Calculated properties

Sc$_{4}$HfPd$_{5}$ (No. 123) | PET-OMat-S (machine-learned potential) | formation enthalpy: -0.8 eV atom⁻¹
CdZn$_{3}$S$_{2}$Se$_{2}$ (No. 8), Cu-for-Cd substitution (Cu$_\text{Cd}$), site fraction 1/4 | r2SCAN meta-GGA | substitution energy: 1.6 eV
La$_{3}$Co (100) surface (No. 62), 6.9 Å thick film | HSE06 hybrid DFT (remark: doubtful: it includes the strain energy of another functional's geometry) | surface energy σ: 0.8 J m⁻²
Ta$_{5}$Mo$_{4}$ (100) surface (No. 139), 9.6 Å thick film | HSE06 hybrid DFT | DOS within ~0.2 eV of E$_{F}$: 0.634 states/eV per atom
ZrTiSe$_{4}$ (No. 10), Ag-for-Zr substitution (Ag$_\text{Zr}$), site fraction 1/4 | r²SCAN+rVV10 | lattice constant a: 6.063 Å | unit-cell edge length b: 3.591 Å | length of lattice vector c: 6.460 Å | average distance from the dopant site to its 6 nearest neighbors: 2.691 Å | ΔV/V (per-atom volumes): -1.659 %
Ga$_{4}$NP$_{3}$ (11$\bar{2}$0) surface (No. 156), 5.5 Å thick film | HSE06 hybrid DFT | valence band maximum below the vacuum level: 6.0 eV
Mn$_{2}$FePdNi$_{2}$ (No. 99) | r2SCAN meta-GGA | formation enthalpy: -0.2 eV atom⁻¹
In$_{6}$Al$_{2}$Sb$_{5}$PAs$_{2}$ (No. 44) | DFT (PBEsol) | mean atomic volume: 30 Å^3/atom
Y$_{2}$Ni$_{4}$Ge$_{3}$Si (No. 115), Au-for-Ni substitution (Au$_\text{Ni}$) (site 2 of 3), site fraction 1/16 | r2SCAN meta-GGA | lattice constant a: 4.025 Å | length of lattice vector c: 9.668 Å | average distance from the dopant site to its 4 nearest neighbors: 2.544 Å | ΔV/V (per-atom volumes): 1.354 %
Li4RuH6 (R-3c), neutral H vacancy, 44-atom cell | HSE06 hybrid DFT | average displacement of first-nearest-neighbor atoms away from the defect site: -0.007 Å | largest displacement of a host atom: 0.140 Å
RhSn$_{2}$ (No. 140), Bi-for-Sn substitution (Bi$_\text{Sn}$), site fraction 1/16 | r2SCAN meta-GGA | DOS within ~0.4 eV of E$_{F}$: 0.368 states/eV per atom
Pb$_{4}$F$_{7}$I (No. 63), neutral Pb vacancy (V$_\text{Pb}$) (11-fold site), 24-atom supercell | HSE06 hybrid DFT (remark: doubtful: the cell's symmetry or starting geometry may have kept it from a lower structure) | theoretical max. energy gap near E$_{F}$: 2.357 eV | theoretical electronic gap between occupied and empty levels: 1.421 eV
PaRu$_{2}$In (No. 139), with -0.8% equibiaxial strain applied parallel to (001) | DFT (PBEsol) (remark: doubtful: the average over energy may be far from the value at the Fermi level itself, and can even change the other way) | DOS within ~0.4 eV of E$_{F}$: 1.006 states/eV per atom
Mg$_{2}$CdZnO$_{4}$ (11$\bar{2}$0) surface (No. 156), 8.3 Å thick film | SOGGA | valence band maximum below the vacuum level: 5.4 eV
Y$_{2}$Pt$_{4}$NiGa$_{3}$ (No. 21), Cd-for-Ga substitution (Cd$_\text{Ga}$) (8-fold site), site fraction 1/9 | optB88-vdW | DOS within ~0.4 eV of E$_{F}$: 0.535 states/eV per atom
Fe$_{3}$Ir (No. 166), neutral Ir vacancy (V$_\text{Ir}$), 32-atom host supercell, Fe-rich regime | vdW-DF-C09 (remark: doubtful: it includes the strain energy of another functional's geometry) | defect formation enthalpy ΔH$_{f}$: 2.8 eV
Mg$_{5}$Zr$_{3}$Ta (No. 44) | DFT (PBEsol) | mean atomic volume: 22 Å^3/atom
CdSnO3 (Pnma), (100) surface, 8.4 Å film | HSEsol | valence band maximum below the vacuum level: 7.3 eV
Ti$_{4}$In$_{2}$C (001) surface (No. 141), 12.7 Å thick film | HSE12s (remark: doubtful: it includes the strain energy of another functional's geometry) | surface energy σ: 1.2 J m⁻²
K$_{3}$CrH$_{6}$ (110) surface (No. 225), 5.9 Å thick film | HSE06 hybrid DFT | valence band maximum below the vacuum level: 4.8 eV
L10 NiPt, Mo-for-Pt substitution (Mo$_\text{Pt}$), site fraction 1/16 | r2SCAN meta-GGA (remark: doubtful: two programs disagree under PBEsol) | total spin magnetic moment of the cell: 16.02 Bohr magnetons
NbC (niobium(IV) carbide) (No. 187) | BEEF-vdW | DOS within ~0.4 eV of E$_{F}$: 0.768 states/eV per atom
CaRuIrSi2 (I-4m2), (100) surface, 4.1 Å film | HSE12s | DOS within ~0.2 eV of E$_{F}$: 0.546 states/eV per atom
Ru3CoNi2Al6 (Amm2), neutral Ru vacancy (next to 8 Al, 1 Ni and 5 Ru), 24-atom cell | HSE06 hybrid DFT | DOS within ~0.4 eV of E$_{F}$: 0.201 states/eV per atom
ScZrIn (No. 194) | HSEsol+SOC | theoretical E$_{gap}$: 0.0 eV
MoRh$_{2}$Co (100) surface (No. 139), 3.8 Å thick film | r²SCAN+rVV10 | WF: 4.9 eV
Hf$_{2}$ScPt$_{2}$Ag$_{3}$ (No. 38) | r2SCAN meta-GGA | average nearest-neighbor distance around Hf (CN = 12): 3.004 Å
Hf2Zr3Se10 (C2/m) | r²SCAN+D3(BJ) | harmonic mean of the directional hole effective masses: 0.543 m_e
Pd$_{2}$Ge (No. 157), Sb-for-Ge substitution (Sb$_\text{Ge}$) (site 2 of 2), site fraction 1/9 | r²SCAN+D3(BJ) | DOS within ~0.4 eV of E$_{F}$: 0.191 states/eV per atom
Co$_{2}$AlSi (No. 225) | r2SCAN meta-GGA | DOS within ~0.2 eV of E$_{F}$: 0.250 states/eV per atom | ⟨v$_{F}$⟩: 7.217 10⁵ m/s | spin polarization near E$_{F}$: 56.10 % | G$_{VRH}$: 123.2 GPa | E$_{Hill}$: 311.8 GPa | C11: 349.1 GPa
Sc$_{2}$C (discandium carbide) (No. 166), (10$\bar{1}$1) surface, 14.1 Å thick film | HSE06 hybrid DFT (remark: doubtful: it includes the strain energy of another functional's geometry) | surface energy σ: 1.7 J m⁻²
La$_{5}$Zn$_{2}$Sn (No. 140), In-for-Zn substitution (In$_\text{Zn}$), site fraction 1/8 | TM | DOS within ~0.4 eV of E$_{F}$: 1.240 states/eV per atom